Simulation summary

Compound	Symmetry	Case	Functional	Remark	Result	observed
tetragonal TaTiRu2	P4/mmm	-	DFT-PBE	doubtful	DOS within ~0.2 eV of EF 0.876 states/eV per atom	-
FeSi-type MnSi	-	+1% equibiaxial strain in (001), other strain components zero	DFT-PBEsol	-	DOS within ~0.2 eV of EF 0.669 states/eV per atom; spin polarization near the Fermi level -48.27 %; largest atomic spin magnetic moment 1.037 μB	unstrained MnSi (B20, P213): ordered moment 0.4 μB (for Mn, approximate, low-temperature helical phase)
rhombohedral Pt4GeSi3	R3m	-	DFT-PBEsol	-	DOS within ~0.2 eV of EF 0.234 states/eV per atom	-
FePt2Ni5	P4/mmm	+0.75% biaxial strain in the (001) plane	DFT-PBEsol	-	DOS within ~0.2 eV of EF 1.281 states/eV per atom; spin polarization near the Fermi level -56.76 %; largest atomic spin magnetic moment 2.910 μB; strain energy 1.065 meV per atom; average in-plane stress (σxx + σyy)/2 (tensile > 0) 1.963 GPa	-
TaSe2	-	2D slab	DFT-PBE	-	DOS within ~0.2 eV of EF 0.595 states/eV per atom; in-plane ⟨Y2D⟩ 76.70 N/m	-
VWS2Se2	-	sheet	MS2	-	DOS within ~0.2 eV of EF 0.522 states/eV per atom	-
hexagonal HgZn	P-6m2	-	DFT-PBEsol	-	DOS within ~0.2 eV of EF 0.307 states/eV per atom	-
monoclinic Pd2Ni2SiGe3	Pm	+3% (001) biaxial strain	DFT-r2SCAN	-	DOS within ~0.2 eV of EF 0.259 states/eV per atom	-
FeB-type TiSi	Pnma	-0.8% biaxial strain in the (010) plane	DFT-PBEsol	-	DOS within ~0.2 eV of EF 0.282 states/eV per atom; strain energy 1.864 meV per atom; average in-plane stress (σxx + σyy)/2 (tensile > 0) -2.461 GPa	-
monoclinic Fe6Co	C2/m	+0.8% (001) biaxial strain	DFT-PBE	-	DOS within ~0.2 eV of EF 0.725 states/eV per atom; spin polarization near the Fermi level 19.83 %; largest atomic spin magnetic moment 2.490 μB; strain energy 1.307 meV per atom; average in-plane stress (σxx + σyy)/2 (tensile > 0) 2.736 GPa	-
monoclinic SiGe7	Cm	+1% (010) biaxial strain	GFN1-xTB (tight binding)	-	DOS within ~0.2 eV of EF 0.042 states/eV per atom; strain energy 1.988 meV per atom; average in-plane stress (σxx + σyy)/2 (tensile > 0) 1.313 GPa	-
orthorhombic TiTa	Cmmm	-	SCAN	-	DOS within ~0.2 eV of EF 1.623 states/eV per atom; mean Fermi speed 3.843 10⁵ m/s	-